Calculated properties

DFT-r2SCAN predicts that near-interface C_O plus H in an a-HfO2/a-InGaZn4O7 stack (6.2 Å into the a-InGaZn4O7 from interface 1) (remark: one site in one model; includes a wider rearrangement of the stack; an unsure charge correction; not checked against measurements) has an Eb(H) referenced to H interstitial 5.8 Å inside a-InGaZn4O7, bound > 0, EF = EV of a-InGaZn4O7 of 0.26 eV, a binding energy (positive if bound) relative to interstitial H 5.8 Å into the amorphous InGaZn4O7, Fermi level at mid-gap of amorphous InGaZn4O7 of 0.26 eV and a hydrogen binding energy with respect to interstitial H 5.8 Å into amorphous InGaZn4O7 (positive = bound), Fermi level at the conduction-band minimum of amorphous InGaZn4O7 of 0.26 eV.